1. acid hydrolysis of the Si-C bond of SiF3-CH2F by H3O⁺ in water (cluster model of an as-deposited or plasma-treated low-k film), extra explicit waters: 3, etchant: 1 M, mechanism: associative: r2SCAN-D4/SMD//B3LYP-D4 (remark: this method missed its lab check; in ωB97M-V/SMD it lies below a neighboring minimum, so is no barrier from that side; probably too high, as the hydronium must stay beside the bond) Gibbs energy of the first transition state relative to the separated reactants (Si-O forms and H transfer, 25 °C) 32.3 kJ/mol